InGaZnO₄ with an amorphous structure, O atom (bonded to 3 In; 2.66 Å from the defect) at an O vacancy holding one H (charge +1; as H on metal; the missing O was bonded to 3 In and 1 Ga; nearest metals Ga at 1.9 Å, In at 2.2 Å, In at 2.4 Å, In at 2.6 Å and Ga at 3.6 Å) by LAK on r2SCAN geometries (remark: such values missed their lab check; a learned potential made the glass) -> ¹⁷O C_Q 4.64 MHz